DFT results

Al2Co in P-3m1; EAM (force field) (remark: doubtful: it relaxed to a cell whose proportions differ from the given one's by over 8%); C44: 41.30 GPa; VRH Poisson's ratio: 0.298; speed of sound (longitudinal, polycrystalline): 5.957 km/s; transverse wave speed c_T in a polycrystalline solid: 3.196 km/s; Θ_D (elastic): 434.5 K
fcc Cu; LAK; C44: 96.30 GPa; VRH Poisson's ratio: 0.333; speed of sound (longitudinal, polycrystalline): 4.967 km/s; transverse wave speed c_T in a polycrystalline solid: 2.488 km/s; Θ_D (elastic): 361.3 K [experimental value: C44 = 75.6 GPa (fcc, single crystal, 298 K), Poisson's ratio = 0.34 (fcc, 298 K), longitudinal speed of sound = 5010 m/s (298 K, rolled), transverse speed of sound = 2270 m/s (298 K, rolled), Debye temperature = 343 K (fcc)]
Ta2CrMoP4 in P3m1; PET-OMat-S (machine-learned potential); C44: 172.9 GPa; VRH Poisson's ratio: 0.246; speed of sound (longitudinal, polycrystalline): 6.284 km/s; transverse wave speed c_T in a polycrystalline solid: 3.649 km/s; Θ_D (elastic): 492.0 K
AlGaPSb in P3m1, on the lattice of GaAlAsSb; DFT-PBE; C44: 27.42 GPa
HfO6SnSr2 in P4/mmm, at 6 GPa; PET-OMat-S (machine-learned potential); C44: 83.72 GPa
CsCl-type AuLu; DFT-PBE; C44: 40.47 GPa; VRH Poisson's ratio: 0.334; speed of sound (longitudinal, polycrystalline): 3.193 km/s; transverse wave speed c_T in a polycrystalline solid: 1.596 km/s; Θ_D (elastic): 190.5 K
Ge2SeTe in P4/mmm; DFT-PBEsol; C44: 28.32 GPa; VRH Poisson's ratio: 0.197; speed of sound (longitudinal, polycrystalline): 4.478 km/s; transverse wave speed c_T in a polycrystalline solid: 2.752 km/s; Θ_D (elastic): 315.3 K
Pb2TiMnO6 in P4/mmm; SevenNet-l3i5 (machine-learned potential); C44: 82.02 GPa
Al2AsP in P-4m2; SevenNet-0+D3(BJ) (machine-learned potential); C44: 41.06 GPa; VRH Poisson's ratio: 0.335; empirical Vickers hardness estimate: 4.879 GPa; speed of sound (longitudinal, polycrystalline): 6.498 km/s; transverse wave speed c_T in a polycrystalline solid: 3.234 km/s; Θ_D (elastic): 388.6 K
Cd5ZnS2Se4 in P3m1; Stillinger-Weber (force field); C44: 29.43 GPa; VRH Poisson's ratio: 0.258; speed of sound (longitudinal, polycrystalline): 4.369 km/s; transverse wave speed c_T in a polycrystalline solid: 2.494 km/s; Θ_D (elastic): 279.2 K
Ag2AlLi in Fm-3m; DFT-PBE; C44: 55.68 GPa; VRH Poisson's ratio: 0.301; speed of sound (longitudinal, polycrystalline): 4.286 km/s; transverse wave speed c_T in a polycrystalline solid: 2.285 km/s; Θ_D (elastic): 301.8 K
Co3Fe5Ni2 in P4/mmm; PET-OMat-S (machine-learned potential); C44: 114.2 GPa; VRH Poisson's ratio: 0.326; speed of sound (longitudinal, polycrystalline): 5.433 km/s; transverse wave speed c_T in a polycrystalline solid: 2.761 km/s; Θ_D (elastic): 408.8 K
Al2LaO6Y in P4/mmm; MACE-MPA-0 (machine-learned potential); C44: 135.9 GPa; VRH Poisson's ratio: 0.238; speed of sound (longitudinal, polycrystalline): 7.816 km/s; transverse wave speed c_T in a polycrystalline solid: 4.583 km/s; Θ_D (elastic): 686.8 K
Cd2SeTe in R3m; bond-order (force field); C44: 18.49 GPa
Si5Sn in I-4m2; PET-OMat-S (machine-learned potential); C44: 56.64 GPa
InS2Tl-III; DFT (LDA); C44: 28.25 GPa; VRH Poisson's ratio: 0.300; speed of sound (longitudinal, polycrystalline): 3.708 km/s; transverse wave speed c_T in a polycrystalline solid: 1.981 km/s; Θ_D (elastic): 232.5 K